DFT results

[r2SCAN+rVV10] a-Si₃N₄ with an areal density of 4.3 per nm² for NH₂ and 4.3 per nm² for NH, reaction [C2H3O2]* + WCl5 → Cl* + [C2H3O2]WCl4 at a full inhibitor layer of acetic acid (bound by AcOH + NH2* → C2H3O2* + NH3; 4.3 per nm²), less one molecule per cell,, 1.16 nm² supercell (remark: one patch of a glass that a learned potential made; the slab has a lower form): reacting W-O distance at the transition state = 2.10 Å, reacting Cl-Si distance at the transition state = 2.81 Å, reacting W-Cl distance at the transition state = 2.32 Å, reacting O-Si distance at the transition state = 2.41 Å
[r2SCAN+rVV10] OH-terminated amorphous Al₂O₃ (7.2 OH nm⁻²), reaction W(CO)6 → W(CO)5* + CO at a full inhibitor layer of (dimethylamino)trimethylsilane (bound by SiMe3(NMe2) + H* → SiC3H9* + C2H7N; 2.7 per nm²), 1.11 nm² supercell (remark: one patch of a glass that a learned potential made; the slab has a lower form): reacting W-O distance at the transition state = 2.62 Å, reacting W-C distance at the transition state = 2.73 Å